Computed values

Within rSCAN, Nb2Os3Sn2 in R3m (-3% uniaxial strain along [0001], other dimensions held) (remark: doubtful: the gap is so narrow that the bands may be crossed or inverted) is found to have a computed VBM–CBM gap of 0.1 eV.

Within HLE16, PbHfSe3 in Pm-3m (remark: doubtful) is found to have a hole effective mass mh* harmonically averaged over directions of 0.807 m0.